DFT results

Task: estimate the LAK on r²SCAN geometries result for an H atom (of a hydroxyl; nearest O at 0.968 and 2.37 Å; its O has Zn at 1.99 Å (which has 4 O), In at 2.19 Å (4 O)) at interstitial H (charge -1; as a hydroxyl; nearest metals In at 2.6 Å, Zn at 2.6 Å, Ga at 3.0 Å, Ga at 3.0 Å and Ga at 3.1 Å) in low-density non-crystalline InGaZnO4 (mass density 5.24 g/cm³) (remark: such values missed their lab check, which had only other elements; a learned potential made the glass; metals trap two of the electrons, and in HSE06 such forms are almost never as stable as charge +1).
Answer: quadrupole coupling C_Q of ²H 0.296 MHz and field-gradient asymmetry η 0.02